Calculated properties

Calculations on the Va_N–Va_Si pair in beta-Si3N4 (charge 0, spin 1/2, on the N site with 3 Si at a mean 1.73 Å, about Cs symmetry, nucleus: N with 2 Si at 1.62 to 1.63 Å, 3.06 Å from the atom with the most spin, mean of 2 alike) with HSE06 yield a ¹⁴N principal hyperfine coupling constant (smallest in magnitude) of 4.66 MHz, an intermediate-magnitude principal value of the ¹⁴N hyperfine tensor of 4.78 MHz, a ¹⁴N hyperfine A-tensor eigenvalue with the largest absolute value of 13.4 MHz and a core-polarization contribution to the ¹⁴N isotropic hyperfine coupling constant of -2.70 MHz.
With HSE06, we obtain for Va_Al in AlN (charge -2, spin 1/2, about Cs symmetry, nucleus: N with 3 Al at 1.87 to 1.88 Å, with the most spin) a ¹⁴N principal hyperfine coupling constant (smallest in magnitude) of -7.04 MHz, an intermediate-magnitude principal value of the ¹⁴N hyperfine tensor of -7.12 MHz, a ¹⁴N hyperfine A-tensor eigenvalue with the largest absolute value of 104 MHz and a core-polarization contribution to the ¹⁴N isotropic hyperfine coupling constant of -36.7 MHz.
Calculations on the N_O–H_i pair in sinoite (Si2N2O) (charge -1, spin 1/2, about Cs symmetry, nucleus: N with 3 Si at 1.70 to 1.77 Å, 1.77 Å from the atom with the most spin, mean of 2 alike) with HSE06 (remark: this charge is never the stable one) yield a ¹⁴N principal hyperfine coupling constant (smallest in magnitude) of 21.0 MHz, an intermediate-magnitude principal value of the ¹⁴N hyperfine tensor of 21.1 MHz, a ¹⁴N hyperfine A-tensor eigenvalue with the largest absolute value of 24.7 MHz and a core-polarization contribution to the ¹⁴N isotropic hyperfine coupling constant of -0.65 MHz.
Calculations on Ti_Ga in GaN (charge 0, spin 1/2, about Cs symmetry, nucleus: N with 3 Ga at 1.93 to 1.94 Å and 1 Ti at 2.01 Å, 2.01 Å from the atom with the most spin, mean of 2 alike) with HSE06 yield a ¹⁴N principal hyperfine coupling constant (smallest in magnitude) of -2.42 MHz, an intermediate-magnitude principal value of the ¹⁴N hyperfine tensor of -3.86 MHz, a ¹⁴N hyperfine A-tensor eigenvalue with the largest absolute value of -4.38 MHz and a core-polarization contribution to the ¹⁴N isotropic hyperfine coupling constant of 0.38 MHz.
With HSE06, we obtain for N on Si's site next to a vacancy of Si in diamond cubic Si (Fd-3m) (charge 0, spin 1/2, about Cs symmetry, nucleus: N with 3 Si at 1.83 Å, part of the defect, 4.41 Å from the atom with the most spin) a ¹⁴N principal hyperfine coupling constant (smallest in magnitude) of 0.14 MHz, an intermediate-magnitude principal value of the ¹⁴N hyperfine tensor of 0.17 MHz, a ¹⁴N hyperfine A-tensor eigenvalue with the largest absolute value of 0.83 MHz and a core-polarization contribution to the ¹⁴N isotropic hyperfine coupling constant of -0.19 MHz.